Computed values

compound; symmetry; system; functional; remark; result
Zn8SSe4Te3; Pm; neutral vacant zinc site (VZn) (site 6 of 8), 32-atom simulation cell, with respect to the elemental phases; MACE-MPA-0+D3(BJ) (machine-learned potential); -; ΔE_f 2.5 eV
HfSnO4; Cmmm; -; vdW-DF2; -; mean atomic volume 13 Å3/atom
gadolinium lanthanum oxide GdLa3O; Cmmm; scandium-on-gadolinium substitution (ScGd), substituted fraction x = 1/6; GGA-PBEsol; -; "near-Fermi-level density of states (DOS, window half-width ≈ 0.4 eV) 1.184 states/eV per atom; spin polarization ratio near the Fermi energy -3.81 %; net spin magnetisation per cell 7.253 μ_B; largest single-site spin moment (m_max) 7.398 μ_B"
AlGaSiO5; Cmc21; -; GGA-PBEsol; -; "average high-frequency dielectric constant 3.448; polarization-averaged long-wavelength refractive index 1.857"
Sc4AsS2; Cmcm; -; GGA-PBEsol; -; E_f -1.6 eV/atom
intermetallic Sr2CdBi2; Cmc21; -; MACE-MPA-0 (machine-learned potential); -; bulk modulus K 24 GPa
intermetallic MgZrRhIn; F-43m; neutral magnesium on the rhodium site (MgRh), 32 atoms/cell; optB88-vdW; -; theoretical ε(lowest unoccupied) − ε(highest occupied) 0.000 eV
intermetallic Nb5Ir4Rh; P4/mmm; (101)-oriented surface, 11.2 Å slab; optB88-vdW; -; workfunction 4.0 eV
Ca2Pd3RhGe2P2; C2; -; MACE-MPA-0 (machine-learned potential); -; bulk modulus K 88 GPa
copper silicide Cu2Si; P-62m; -; DFT-LDA; doubtful: it includes the strain energy of another functional's geometry; E_f 0.0 eV/atom
V13Pd3; Amm2; neutral V vacancy (site 2 of 7), 32-atom cell, V-rich; r²SCAN+SOC; doubtful: it includes the strain energy of another functional's geometry; ΔE_f 2.2 eV
zirconium nickel palladium antimonide Zr4Ni7PdSb4; Pm; middle dopant pair; PET-MAD-S 1.6 (machine-learned potential); -; energy change ΔE on forming the pair from isolated defects -0.033 eV
intermetallic Hf3RuCu2; P4/mmm; (101)-oriented surface, 9.1 Å slab; r2SCAN meta-GGA; -; near-Fermi-level density of states (DOS, window half-width ≈ 0.2 eV) 0.877 states/eV per atom
In3Ga6As8Te; Cm; near configuration; HSE06 hybrid DFT; -; "theoretical widest DOS gap near the Fermi level E_F 0.479 eV; theoretical ε(lowest unoccupied) − ε(highest occupied) 0.000 eV"
Pt2GeSn; Pmmn; -; r2SCAN meta-GGA; -; near-Fermi-level density of states (DOS, window half-width ≈ 0.4 eV) 0.367 states/eV per atom
SrCa3Rh; R-3m; Zr substituting for Ca, 1 in 21; GGA-PBEsol; -; ΔE_sub 0.5 eV
AgIn2Te3I; Cm; Cl substituting for Te (next to 3 In), 5.56% Cl; GGA-PBEsol; -; "theoretical widest DOS gap near the Fermi level E_F 0.216 eV; theoretical ε(lowest unoccupied) − ε(highest occupied) 0.000 eV"
intermetallic VAu; P21/m; -; r2SCAN meta-GGA; -; "aggregate shear-wave velocity V_S 1.110 km/s; θ_D from the mean sound velocity 151.1 K"
intermetallic MnRuNiAl; F-43m; -; GGA-PBEsol; -; theoretical energy gap 0.0 eV
zinc telluride ZnTe; R-3m; sheet, 3-layer; rSCAN; -; average electron effective mass 0.11 m0
CsAuSe2S; C2/c; (001)-oriented surface, 7.0 Å slab; r2SCAN meta-GGA; -; theoretical lowest direct bandgap 2.026 eV
palladium tin arsenide Pd8SnAs2; P-1; (100)-oriented surface, 13.4 Å slab; r2SCAN meta-GGA; -; near-Fermi-level density of states (DOS, window half-width ≈ 0.2 eV) 0.412 states/eV per atom
calcium mercury iodide Ca2HgI4; R-3m; neutral vacant mercury site (VHg), 28 atoms/cell; r²SCAN+rVV10; -; "average outward displacement of the defect's nearest neighbors -0.026 Å; largest displacement magnitude among host-lattice atoms 0.042 Å"
potassium cadmium tin sulfide K2CdSnS4; I-42m; (001)-oriented surface, 6.7 Å slab; r²SCAN+D3(BJ); -; valence band maximum below the vacuum level 6.5 eV